Relaxed structures from a DFT study of these cases:
- a Si vacancy with added 4 H near the interface of Si3N4 on Si(001)
- a Si vacancy near the interface of Si3N4 on Si(001)

They can include metastable forms and reference structures, such as a clean host or a free molecule. Learned potentials proposed many of the starting structures, and made any amorphous part.

A periodic cell (H22N72Si162, charge +1, net moment 1 μB), relaxed in r2SCAN:
256
Lattice="11.5491 0 0 0 11.5491 0 0.5542 0.4135 28.1478" pbc="T T T"
N 6.867 3.539 0.028
Si 6.561 8.958 0.034
N 11.41 5.024 0.111
N 6.565 10.647 0.127
H 0.098 5.998 0.264
N 4.039 3.926 0.47
N 4.158 0.225 0.577
Si 9.721 0.454 0.792
Si 9.921 4.561 0.976
Si 9.718 8.473 0.957
Si 2.482 3.451 1.142
Si 5.643 3.799 1.21
Si 2.55 11.52 1.232
Si 2.812 7.723 1.317
Si 5.648 11.417 1.41
Si 5.209 7.836 1.535
Si 9.964 2.367 2.223
Si 2.125 5.662 2.341
Si 9.766 6.396 2.38
Si 5.882 5.811 2.502
Si 9.631 10.197 2.49
Si 5.995 1.918 2.576
Si 2.159 9.63 2.57
Si 2.266 1.802 2.709
Si 5.714 9.673 2.926
Si 8.036 2.159 3.725
Si 0.185 6.05 3.693
Si 0.202 2.143 3.784
Si 7.87 6.049 3.766
Si 0.098 9.881 3.76
Si 3.965 5.767 3.882
Si 7.818 9.85 3.949
Si 4.148 1.927 4.05
Si 3.833 9.736 4.211
Si 0.182 4.106 5.107
Si 7.928 4.077 5.113
Si 0.166 7.923 5.137
Si 0.164 0.22 5.191
Si 7.893 0.268 5.224
Si 7.851 7.884 5.238
Si 4.045 3.922 5.297
Si 3.951 7.695 5.31
Si 4.003 0.116 5.489
Si 9.83 4.05 6.507
Si 9.809 7.858 6.542
Si 9.809 0.173 6.592
Si 2.064 4.024 6.558
Si 6.019 4.025 6.552
Si 2.02 7.849 6.603
Si 5.927 7.84 6.589
Si 2.011 0.199 6.681
Si 6.01 0.18 6.675
Si 9.814 2.141 7.907
Si 2.058 5.929 7.947
Si 5.962 5.928 7.942
Si 9.819 5.943 7.917
Si 9.808 9.766 7.943
Si 2.039 2.146 7.98
Si 5.974 2.138 7.969
Si 2.069 9.767 7.968
Si 5.97 9.753 7.966
Si 4.009 2.146 9.285
Si 7.909 2.137 9.297
Si 11.686 2.141 9.339
Si 7.892 5.946 9.276
Si 11.714 5.928 9.321
Si 4.009 5.955 9.274
Si 7.885 9.735 9.324
Si 11.715 9.739 9.342
Si 4.019 9.769 9.298
Si 4.019 0.177 10.588
Si 7.891 0.175 10.591
Si 11.717 0.169 10.619
Si 4.001 4.063 10.662
Si 7.879 4.063 10.668
Si 11.72 4.053 10.723
Si 4.018 7.842 10.687
Si 7.88 7.807 10.704
Si 11.733 7.811 10.73
Si 2.105 0.194 11.95
Si 5.952 0.211 11.915
Si 5.931 4.082 12.004
Si 9.784 4.076 12.046
Si 9.797 11.666 11.958
Si 2.115 4.068 12.079
Si 2.12 7.821 12.109
Si 5.938 7.807 12.066
Si 9.795 7.775 12.079
Si 9.789 2.076 13.228
Si 6.01 9.835 13.244
Si 2.148 2.092 13.341
Si 5.898 2.134 13.281
Si 9.804 9.742 13.335
Si 2.075 9.844 13.321
Si 5.896 5.897 13.526
Si 2.14 5.917 13.579
Si 9.789 5.907 13.553
Si 7.856 2.019 14.524
Si 4.079 9.943 14.525
Si 11.705 2.062 14.55
Si 7.88 9.723 14.674
Si 11.706 9.752 14.71
Si 4.049 2.207 14.757
Si 7.813 5.838 14.905
Si 11.741 5.908 14.937
Si 4.045 5.892 15.074
Si 4.148 8.156 15.95
Si 7.922 11.711 15.914
Si 11.524 11.751 15.928
Si 4.242 0.237 15.971
Si 7.861 3.74 16.072
Si 11.701 3.81 16.084
Si 7.787 7.85 16.145
Si 11.831 7.923 16.215
Si 3.995 3.815 16.558
H 1.234 0.341 16.678
H 3.06 0.309 16.848
H 9.638 9.783 17.104
Si 9.698 0.712 17.317
Si 9.79 3.18 17.291
Si 9.754 8.298 17.312
Si 2.368 8.505 17.366
Si 6.124 11.677 17.376
Si 5.914 8.498 17.462
Si 6.167 3.209 17.643
H 1.886 10.744 17.582
Si 1.795 3.451 17.747
H 2.285 1.192 18.246
N 2.135 10.01 18.238
N 6.107 10.106 18.161
N 6.296 1.535 18.448
N 1.677 1.906 18.629
N 2.752 7.328 18.563
N 5.642 7.344 18.732
H 6.385 6.657 18.832
N 9.788 4.023 18.878
N 6.632 4.325 18.945
N 1.281 4.643 18.948
H 6.805 10.056 18.914
H 11.572 7.225 18.952
Si 4.174 6.788 19.415
Si 9.96 11.189 19.44
N 3.994 5.06 19.457
N 11.146 9.92 19.457
Si 1.352 7.311 19.585
Si 9.834 8.743 19.617
Si 8.21 4.077 19.676
Si 11.306 4.301 19.777
Si 1.278 10.131 19.761
Si 0.809 1.436 20.092
N 8.764 10.113 20.133
Si 6.423 1.675 20.219
Si 5.352 4.273 20.195
N 10.7 0.914 20.255
Si 2.438 4.891 20.301
H 10.069 1.683 20.453
N 7.818 2.63 20.623
N 1.661 8.732 20.563
N 5.094 2.675 20.688
N 0.498 2.998 20.691
N 1.637 11.549 20.748
N 1.743 6.336 20.882
H 4.015 10.236 20.873
N 9.292 7.786 20.981
N 8.37 5.069 21.085
H 6.124 8.632 21.075
N 4.171 7.152 21.188
N 10.925 5.115 21.287
N 6.001 0.555 21.512
Si 2.602 7.73 21.548
H 6.513 5.756 21.604
Si 8.354 9.235 21.599
N 5.775 5.067 21.675
Si 9.569 6.178 21.682
N 6.63 9.221 21.736
N 3.088 4.362 21.834
N 3.996 10.387 21.884
Si 8.282 3.61 22
Si 11.236 3.541 22.072
Si 4.879 1.786 22.155
Si 4.285 5.685 22.222
Si 2.657 11.467 22.211
Si 5.706 10.569 22.294
N 3.163 1.57 22.373
N 9.775 2.81 22.389
H 11.605 8.763 22.476
H 11.022 11.593 22.798
Si 2.496 3.1 22.854
N 11.314 7.983 23.055
N 2.427 8.075 23.133
N 0.809 3.054 23.234
N 8.97 9.557 23.231
N 9.271 6.442 23.416
N 7.978 3.826 23.716
N 5.437 2.035 23.814
Si 9.821 8.1 23.827
N 2.094 10.836 23.794
N 10.893 11.543 23.808
N 8.221 0.955 23.855
Si 9.095 2.431 23.906
N 4.216 5.942 23.925
Si 1.109 7.432 23.936
N 6.055 10.824 24.006
N 1.351 5.789 24.107
Si 9.231 11.095 24.173
H 4.439 7.927 24.251
Si 2.672 9.251 24.324
Si 6.587 0.886 24.439
N 3.076 3.525 24.391
H 0.588 5.281 24.542
Si 8.383 5.347 24.477
N 4.306 8.826 24.706
Si 2.821 5.201 24.752
Si 0.802 11.542 24.765
Si 11.971 2.742 24.852
N 7.033 6.314 24.894
Si 5.491 5.641 25.026
N 10.262 2.518 25.083
Si 4.468 2.797 25.07
N 1.41 8.434 25.334
Si 5.562 9.775 25.29
N 1.29 1.485 25.536
N 10.099 8.401 25.555
N 5.241 4.137 25.799
N 11.937 4.08 25.922
N 8.815 10.846 25.854
N 9.114 4.911 26.01
N 11.89 10.715 26.141
N 6.58 1.013 26.188
N 3.927 1.73 26.317
Si 10.292 3.737 26.252
N 6.986 8.847 26.288
Si 11.666 9.037 26.257
Si 8.823 9.232 26.349
N 2.812 5.335 26.496
Si 6.762 7.082 26.451
N 4.759 10.58 26.533
N 5.189 6.518 26.584
Si 2.308 1.716 26.934
Si 5.041 0.637 26.999
H 4.032 10.044 26.989
Si 8.007 11.944 27.024
Si 4.441 5.059 27.075
Si 1.417 4.572 27.167
H 10.215 3.277 27.639
Si 8.582 5.099 27.678
N 7.783 6.594 27.702
Si 12.004 11.073 27.816
N 9.039 1.329 27.908
N 2.057 3.176 27.943
H 2.981 8.317 28.035
N 11.609 9.249 28.027
N 2.039 11.883 27.995
H 7.755 2.984 28.108
H 8.385 7.324 28.074
N 8.846 9.01 28.063

A periodic cell (H22N72Si162, charge +2), relaxed in r2SCAN:
256
Lattice="11.5491 0 0 0 11.5491 0 0.5542 0.4135 28.1478" pbc="T T T"
N 6.866 3.534 0.03
Si 6.566 8.956 0.05
N 11.408 5.03 0.108
N 6.562 10.644 0.129
H 0.099 6.001 0.267
N 4.041 3.932 0.475
N 4.161 0.228 0.584
Si 9.721 0.458 0.797
Si 9.926 4.56 0.986
Si 9.723 8.471 0.97
Si 2.485 3.454 1.151
Si 5.646 3.796 1.215
Si 2.554 11.517 1.241
Si 2.817 7.719 1.319
Si 5.65 11.415 1.418
Si 5.212 7.832 1.542
Si 9.973 2.369 2.217
Si 2.128 5.659 2.34
Si 9.772 6.395 2.378
Si 5.889 5.807 2.503
Si 9.636 10.206 2.484
Si 6 1.915 2.576
Si 2.167 9.627 2.572
Si 2.273 1.8 2.71
Si 5.718 9.672 2.928
Si 8.043 2.154 3.716
Si 0.19 6.049 3.693
Si 0.206 2.14 3.783
Si 7.876 6.046 3.764
Si 0.104 9.877 3.756
Si 3.971 5.764 3.881
Si 7.827 9.842 3.944
Si 4.156 1.921 4.052
Si 3.842 9.725 4.216
Si 0.189 4.102 5.098
Si 7.933 4.071 5.102
Si 0.173 7.921 5.129
Si 0.171 0.215 5.182
Si 7.899 0.263 5.214
Si 7.856 7.881 5.231
Si 4.053 3.919 5.293
Si 3.956 7.687 5.312
Si 4.009 0.111 5.486
Si 2.068 4.018 6.549
Si 6.03 4.019 6.547
Si 9.834 4.042 6.493
Si 9.814 7.852 6.531
Si 9.815 0.165 6.581
Si 2.024 7.837 6.599
Si 5.939 7.829 6.589
Si 2.016 0.191 6.675
Si 6.019 0.173 6.668
Si 9.82 2.135 7.892
Si 2.057 5.92 7.938
Si 5.976 5.918 7.946
Si 9.819 5.936 7.899
Si 9.813 9.758 7.93
Si 2.044 2.14 7.968
Si 5.982 2.131 7.96
Si 5.977 9.746 7.959
Si 2.071 9.757 7.958
Si 4.014 2.139 9.272
Si 7.919 2.13 9.286
Si 11.69 2.133 9.326
Si 4.012 5.942 9.259
Si 7.912 5.931 9.281
Si 11.705 5.913 9.302
Si 7.895 9.727 9.317
Si 11.719 9.729 9.331
Si 4.024 9.758 9.284
Si 4.025 0.168 10.569
Si 7.904 0.17 10.581
Si 11.723 0.159 10.604
Si 4.003 4.055 10.649
Si 7.892 4.041 10.675
Si 11.709 4.046 10.707
Si 4.02 7.829 10.67
Si 7.891 7.805 10.702
Si 11.724 7.793 10.708
Si 2.113 0.183 11.931
Si 5.96 0.202 11.894
Si 2.104 4.079 12.047
Si 5.932 4.076 11.993
Si 5.941 7.781 12.044
Si 9.814 11.66 11.953
Si 9.798 4.057 12.064
Si 2.11 7.783 12.074
Si 9.809 7.765 12.084
Si 6.033 9.817 13.202
Si 9.795 2.044 13.255
Si 2.144 2.103 13.293
Si 5.899 2.122 13.258
Si 2.067 9.808 13.269
Si 9.812 9.753 13.341
Si 5.899 5.883 13.523
Si 2.138 5.902 13.576
Si 9.791 5.901 13.556
Si 4.086 9.835 14.446
Si 7.841 2.038 14.521
Si 11.754 2.06 14.586
Si 4.037 2.279 14.711
Si 7.876 9.678 14.66
Si 11.749 9.716 14.724
Si 7.814 5.83 14.899
Si 11.739 5.904 14.931
Si 4.048 5.871 15.068
Si 3.79 11.77 15.684
Si 7.87 11.689 15.845
Si 11.358 11.724 15.841
Si 4.151 8.124 15.963
Si 7.866 3.744 16.083
Si 11.701 3.821 16.096
H 2.386 0.257 16.236
Si 7.811 7.831 16.154
Si 11.829 7.901 16.237
Si 3.995 3.807 16.592
H 4.642 11.758 16.999
H 9.649 9.787 17.094
Si 9.647 0.714 17.344
Si 9.79 3.185 17.3
Si 9.76 8.306 17.332
Si 2.367 8.516 17.355
Si 5.943 8.462 17.452
H 1.857 10.774 17.54
Si 6.32 11.644 17.549
Si 6.187 3.22 17.657
Si 1.786 3.44 17.744
H 2.22 1.144 18.193
N 2.128 10.051 18.199
N 6.145 10.076 18.193
N 6.364 1.518 18.501
N 2.767 7.338 18.546
N 1.604 1.859 18.559
N 5.639 7.372 18.751
N 9.793 4.018 18.884
H 11.589 7.227 18.945
N 6.642 4.31 18.96
N 1.292 4.629 18.951
H 6.465 6.937 19.15
H 6.3 9.971 19.198
Si 4.178 6.79 19.42
N 4 5.061 19.451
N 11.151 9.919 19.45
Si 9.957 11.175 19.479
Si 1.37 7.321 19.576
Si 9.831 8.744 19.642
Si 8.219 4.077 19.697
Si 11.315 4.296 19.784
Si 1.284 10.145 19.751
Si 0.8 1.43 20.083
N 10.688 0.926 20.236
Si 5.354 4.272 20.203
N 8.783 10.118 20.179
Si 6.449 1.683 20.281
Si 2.448 4.894 20.305
H 10.059 1.678 20.501
N 1.697 8.748 20.533
N 7.839 2.631 20.646
N 5.101 2.67 20.695
N 0.511 2.989 20.687
N 1.638 11.559 20.739
N 1.761 6.348 20.871
H 4.013 10.237 20.881
N 9.277 7.774 20.984
N 8.383 5.069 21.1
N 4.189 7.158 21.192
N 10.94 5.109 21.288
H 6.038 8.457 21.385
N 6.01 0.553 21.534
Si 2.616 7.744 21.547
H 6.545 5.721 21.634
Si 8.342 9.222 21.62
N 5.775 5.066 21.677
Si 9.586 6.176 21.702
N 6.61 9.242 21.698
N 3.095 4.364 21.832
N 3.992 10.394 21.89
Si 8.306 3.611 22.024
Si 11.252 3.533 22.079
Si 4.879 1.787 22.177
Si 4.291 5.684 22.237
Si 2.654 11.472 22.224
Si 5.698 10.571 22.317
N 3.165 1.573 22.372
N 9.792 2.802 22.396
H 11.602 8.803 22.534
H 11.024 11.573 22.807
Si 2.505 3.104 22.864
N 11.311 7.978 23.047
N 2.425 8.086 23.127
N 0.822 3.05 23.236
N 8.967 9.544 23.241
N 9.285 6.433 23.428
N 7.994 3.82 23.727
N 5.442 2.037 23.822
Si 9.827 8.094 23.846
N 2.089 10.839 23.793
N 10.892 11.532 23.816
N 8.224 0.951 23.858
Si 9.108 2.42 23.92
N 4.224 5.948 23.931
Si 1.111 7.432 23.935
N 6.05 10.827 24.02
N 1.36 5.789 24.099
Si 9.23 11.088 24.188
H 4.43 7.912 24.283
Si 2.673 9.254 24.33
N 3.088 3.531 24.393
Si 6.592 0.886 24.456
Si 8.394 5.34 24.498
H 0.601 5.285 24.552
N 4.308 8.83 24.7
Si 2.826 5.206 24.763
Si 0.801 11.544 24.778
Si 11.984 2.745 24.86
N 7.043 6.311 24.896
Si 5.5 5.642 25.037
N 10.277 2.515 25.089
Si 4.473 2.799 25.085
N 1.409 8.436 25.329
Si 5.563 9.771 25.309
N 1.301 1.486 25.538
N 10.103 8.403 25.563
N 5.246 4.141 25.805
N 11.949 4.088 25.916
N 8.813 10.843 25.861
N 9.123 4.901 26.022
N 11.897 10.715 26.149
N 6.582 1.015 26.197
N 3.93 1.731 26.323
Si 10.308 3.733 26.264
N 6.987 8.846 26.291
Si 11.671 9.037 26.269
Si 8.825 9.231 26.362
N 2.816 5.342 26.5
Si 6.77 7.083 26.459
N 4.752 10.582 26.538
N 5.195 6.523 26.583
Si 2.312 1.716 26.947
Si 5.043 0.637 27.011
H 4.038 10.043 27.012
Si 8.008 11.945 27.038
Si 4.445 5.065 27.084
Si 1.42 4.577 27.174
H 10.254 3.266 27.647
Si 8.587 5.092 27.692
N 7.793 6.59 27.703
Si 12.006 11.076 27.828
N 9.042 1.335 27.906
N 2.06 3.179 27.947
H 2.988 8.315 28.037
N 11.613 9.248 28.034
N 2.043 11.882 28.001
H 7.761 2.98 28.117
H 8.39 7.319 28.084
N 8.849 9.007 28.071

A periodic cell (H22N72Si162, charge +2), relaxed in r2SCAN:
256
Lattice="11.5491 0 0 0 11.5491 0 0.5542 0.4135 28.1478" pbc="T T T"
N 6.866 3.534 0.028
N 11.408 5.029 0.108
Si 6.568 8.955 0.051
N 6.565 10.644 0.132
H 0.103 5.998 0.273
N 4.041 3.931 0.474
N 4.16 0.219 0.584
Si 9.722 0.457 0.8
Si 9.924 4.559 0.981
Si 9.723 8.47 0.971
Si 2.484 3.454 1.15
Si 5.646 3.796 1.214
Si 2.55 11.517 1.241
Si 2.811 7.72 1.32
Si 5.649 11.414 1.419
Si 5.208 7.831 1.542
Si 9.967 2.368 2.221
Si 2.123 5.66 2.343
Si 9.767 6.392 2.38
Si 5.883 5.806 2.506
Si 9.631 10.201 2.489
Si 5.996 1.915 2.579
Si 2.157 9.627 2.574
Si 2.266 1.802 2.711
Si 5.714 9.668 2.932
Si 8.038 2.156 3.722
Si 0.182 6.048 3.696
Si 0.2 2.141 3.786
Si 7.87 6.046 3.767
Si 0.094 9.877 3.763
Si 3.963 5.764 3.883
Si 7.82 9.844 3.949
Si 4.147 1.924 4.052
Si 3.832 9.73 4.214
Si 0.178 4.103 5.107
Si 7.925 4.073 5.11
Si 0.161 7.918 5.138
Si 0.162 0.217 5.188
Si 7.89 0.264 5.22
Si 7.848 7.879 5.236
Si 4.042 3.919 5.296
Si 3.946 7.69 5.31
Si 4 0.113 5.488
Si 6.016 4.021 6.548
Si 9.822 4.046 6.506
Si 9.801 7.851 6.544
Si 9.805 0.169 6.588
Si 2.058 4.022 6.554
Si 2.014 7.843 6.603
Si 5.924 7.834 6.586
Si 2.006 0.195 6.679
Si 6.008 0.176 6.671
Si 9.807 2.135 7.903
Si 2.051 5.924 7.944
Si 5.958 5.92 7.939
Si 9.809 5.934 7.923
Si 9.802 9.762 7.937
Si 2.033 2.143 7.974
Si 5.969 2.133 7.963
Si 5.964 9.748 7.959
Si 2.061 9.762 7.963
Si 4.002 2.141 9.276
Si 7.9 2.131 9.294
Si 11.678 2.138 9.333
Si 4.003 5.946 9.265
Si 7.877 5.933 9.284
Si 11.705 5.921 9.321
Si 7.877 9.729 9.318
Si 11.707 9.735 9.339
Si 4.012 9.762 9.289
Si 4.008 0.171 10.573
Si 7.884 0.167 10.588
Si 11.706 0.166 10.611
Si 7.868 4.042 10.681
Si 11.707 4.046 10.72
Si 3.992 4.056 10.654
Si 4.013 7.832 10.675
Si 7.878 7.805 10.7
Si 11.724 7.807 10.726
Si 2.096 0.19 11.936
Si 5.931 0.199 11.909
Si 5.907 4.057 12.01
Si 9.787 11.666 11.956
Si 2.106 4.066 12.066
Si 9.775 4.068 12.053
Si 2.117 7.81 12.097
Si 5.929 7.786 12.054
Si 9.787 7.772 12.08
Si 9.773 2.067 13.236
Si 6.025 9.819 13.222
Si 2.129 2.09 13.322
Si 5.869 2.098 13.296
Si 9.8 9.744 13.329
Si 2.074 9.837 13.297
Si 5.899 5.877 13.516
Si 2.138 5.91 13.57
Si 9.78 5.907 13.555
Si 7.83 2.011 14.53
Si 11.7 2.071 14.547
Si 4.076 9.938 14.509
Si 7.87 9.712 14.67
Si 11.713 9.765 14.691
Si 3.984 2.195 14.798
Si 7.806 5.824 14.905
Si 11.74 5.899 14.926
Si 4.049 5.862 15.049
Si 4.175 8.126 15.907
Si 7.887 11.698 15.906
Si 4.251 11.762 15.93
Si 11.553 11.756 15.915
Si 7.852 3.732 16.079
Si 11.698 3.814 16.088
Si 7.779 7.842 16.14
Si 11.782 7.931 16.19
H 1.328 0.32 16.614
Si 3.989 3.824 16.577
H 9.62 9.789 17.103
Si 9.695 0.719 17.306
Si 9.787 3.186 17.291
Si 9.731 8.304 17.316
Si 2.35 8.367 17.263
Si 6.067 11.669 17.423
Si 5.909 8.475 17.459
H 1.835 10.745 17.514
Si 6.162 3.209 17.649
Si 1.798 3.483 17.742
H 2.285 1.222 18.187
N 2.212 10.063 18.19
N 6.019 10.091 18.194
H 3.186 10.353 18.337
N 6.292 1.523 18.462
N 1.69 1.923 18.611
N 2.761 7.325 18.551
N 5.646 7.321 18.723
H 6.386 6.628 18.813
N 9.79 4.025 18.877
N 6.63 4.321 18.95
N 1.278 4.667 18.95
H 11.581 7.248 18.95
H 6.654 10.036 18.999
Si 4.185 6.771 19.421
N 11.191 9.922 19.36
Si 9.985 11.199 19.414
N 3.99 5.05 19.459
Si 1.363 7.308 19.581
Si 9.852 8.739 19.613
Si 8.212 4.079 19.68
Si 11.305 4.306 19.777
Si 1.254 10.152 19.83
Si 0.836 1.453 20.081
N 8.832 10.119 20.148
N 10.739 0.904 20.241
Si 6.433 1.674 20.237
Si 5.352 4.266 20.203
Si 2.435 4.89 20.315
H 10.106 1.654 20.507
N 1.721 8.745 20.528
N 7.829 2.628 20.62
N 5.101 2.67 20.697
N 0.519 3.006 20.685
N 1.675 11.56 20.744
N 1.75 6.35 20.885
H 4.043 10.232 20.898
N 9.315 7.785 20.973
N 8.381 5.068 21.087
H 6.137 8.597 21.122
N 4.182 7.153 21.183
N 10.936 5.113 21.288
N 6.015 0.554 21.521
H 6.53 5.744 21.61
Si 2.62 7.732 21.557
Si 8.385 9.237 21.609
N 5.779 5.067 21.673
Si 9.582 6.177 21.689
N 6.659 9.237 21.719
N 3.093 4.365 21.838
N 4.018 10.386 21.906
Si 8.301 3.606 22.002
Si 11.251 3.538 22.075
Si 4.897 1.787 22.173
Si 4.296 5.683 22.233
Si 2.688 11.471 22.246
Si 5.733 10.569 22.314
N 3.178 1.573 22.378
N 9.792 2.795 22.378
H 11.613 8.833 22.579
H 11.027 11.608 22.808
Si 2.51 3.103 22.866
N 11.322 7.987 23.058
N 2.429 8.089 23.132
N 0.823 3.048 23.232
N 8.989 9.554 23.236
N 9.285 6.441 23.418
N 7.999 3.823 23.71
N 5.451 2.033 23.824
Si 9.832 8.095 23.846
N 2.104 10.838 23.803
N 10.904 11.539 23.817
N 8.233 0.954 23.858
Si 9.111 2.426 23.907
N 4.226 5.946 23.928
Si 1.118 7.433 23.944
N 6.075 10.821 24.017
N 1.363 5.789 24.101
Si 9.242 11.094 24.189
H 4.45 7.922 24.257
Si 2.685 9.251 24.34
N 3.09 3.528 24.396
Si 6.602 0.885 24.456
Si 8.394 5.343 24.486
H 0.604 5.285 24.554
N 4.32 8.826 24.703
Si 2.831 5.204 24.762
Si 0.81 11.546 24.78
Si 11.986 2.746 24.856
N 7.044 6.312 24.893
Si 5.502 5.643 25.034
N 10.278 2.521 25.078
Si 4.479 2.797 25.084
N 1.419 8.436 25.338
Si 5.576 9.769 25.304
N 1.304 1.489 25.538
N 10.107 8.401 25.565
N 5.249 4.141 25.804
N 11.95 4.088 25.915
N 8.82 10.843 25.861
N 9.12 4.903 26.013
N 11.899 10.715 26.15
N 6.587 1.013 26.198
N 3.935 1.73 26.324
Si 10.306 3.736 26.256
N 6.992 8.846 26.291
Si 11.674 9.037 26.272
Si 8.829 9.231 26.363
N 2.818 5.341 26.5
Si 6.773 7.082 26.456
N 4.757 10.58 26.531
N 5.198 6.522 26.583
Si 2.315 1.718 26.946
Si 5.046 0.634 27.01
H 4.048 10.037 27.006
Si 8.011 11.943 27.038
Si 4.447 5.065 27.083
Si 1.421 4.577 27.172
H 10.243 3.264 27.637
Si 8.587 5.092 27.685
N 7.794 6.59 27.702
Si 12.007 11.076 27.829
N 9.045 1.332 27.908
N 2.062 3.18 27.945
H 2.983 8.315 28.038
N 11.613 9.248 28.036
N 2.043 11.884 28
H 7.759 2.98 28.115
H 8.392 7.318 28.083
N 8.85 9.007 28.072
